Simulation summary

formula  space group  case  method  remark  result
CaB$_{2}$TiO$_{6}$  R-3c  -  r²SCAN+rVV10  -  average volume per atom 10.4 A^3/atom
AgSc$_{2}$AsSe$_{2}$  I-4m2  +2% uniaxial strain along [100]  DFT-r2SCAN  without LO-TO splitting  highest optical phonon frequency at Γ 271 cm⁻¹
Ni$_{3}$SeO$_{5}$  R3  -  rVV10  -  E$_{f}$ -0.67 eV per atom
In2Al2P3Sb  R3m  -  DFT (LDA)  -  E$_{f}$ -0.28 eV per atom
In$_{6}$AsP$_{2}$Sb$_{3}$  C2/m  -  DFT-PBEsol  -  mean density of states in a window of roughly ±0.4 eV centred on E$_{F}$ 0.460 states/eV per atom; maximum phonon frequency at Γ (simulation cell) 232.4 cm⁻¹; energy of mixing ΔE$_{mix}$ (reference states: In$_{2}$AsSb and In$_{2}$PSb, both in space group R-3m) 1.025 meV atom⁻¹
BaB2HfO6  R-3  -1% uniaxial strain along [11-20]  DFT-HSE06  without LO-TO splitting  highest optical phonon frequency at Γ 1286 cm⁻¹
SnSeTe  P-3m1  on the lattice of PtSeTe  optB88-vdW  without LO-TO splitting  highest optical phonon frequency at Γ 202 cm⁻¹
NiSn  P6$_{3}$/mmc  -  BLYP  without LO-TO splitting  highest optical phonon frequency at Γ 202 cm⁻¹